DFT results

We ran r2SCAN on the (0001) surface of Sc3IrO6 (R-3) (remark: may be polar) and found that its surface energy γ is 1.7 J/m^2.
We ran Boltzmann equation in r2SCAN+U on Zn2NiTa2O8 (C2/c) and found that its wave-like tunneling fraction of the lattice thermal conductivity at 300 K from the Boltzmann transport equation with r2SCAN+U is 11.00 % and its average phonon linewidth-to-frequency ratio at 300 K from the Boltzmann transport equation with r2SCAN+U is 2.30 %.
When SrTi(BO3)2 (R-3) is calculated with the Bethe-Salpeter equation (on r2SCAN's bands), the E_b^BSE (lowest singlet exciton) is 1.377 eV, the exciton singlet–triplet splitting is 169.6 meV, the oscillator strength f of the lowest-energy bright exciton, maximized over light polarization is 0.8 per nm³, the total oscillator strength of the lowest bright exciton is 0.55 per nm³, the splitting between the lowest singlet and the first non-dark singlet is 46 meV and the energy of the first bright exciton relative to the lowest singlet exciton is 61 meV.
We ran r2SCAN on the (100) surface of K2GeTe4 (P2_1/c) and found that its surface energy γ is 0.1 J/m^2.
We ran HSE06 on RbScSnO4 (C2/m) and found that its computed smallest valence-to-conduction band separation at the same k-point is 4.66 eV, its density ρ is 4.42 g/cm^3 and its energy above the convex hull of competing phases is -3 meV atom⁻¹.
We ran r2SCAN on Ca3MgH2 (Cmcm) and found that its density ρ is 1.68 g/cm^3, its energy above the convex hull of competing phases is 76 meV atom⁻¹, its crystal binding energy relative to isolated atoms is 2.40 eV atom⁻¹ and its DOS at the Fermi level is 0.33 per eV per atom.
We ran HSE06+D3 on Zn5Se4S (R3m) and found that its mean atomic volume is 22 A^3/atom.
When Al2(C8H22N2)(PO4)2F2 (P-1) (element: O) is calculated with the Bethe-Salpeter equation for an X-ray absorption spectrum (on r2SCAN's bands) (remark: at one of O's 4 sites), the BSE absorption cross-section at the first O K-edge peak is 2.41 Mb.
We ran r2SCAN on fcc osmium and found that its formation energy per atom is 0.2 eV atom⁻¹.
We ran r2SCAN on V2Mn3Al (P-3m1) and found that its mean atomic volume is 14 A^3/atom.
When the (310) surface of Ba4SrBi3O12 (Im-3m) is calculated with r2SCAN, the surface energy γ is 0.7 J/m^2.
When MgBe2Te3 (Cmc2_1) is calculated with HSE06, the computed smallest valence-to-conduction band separation at the same k-point is 3.36 eV.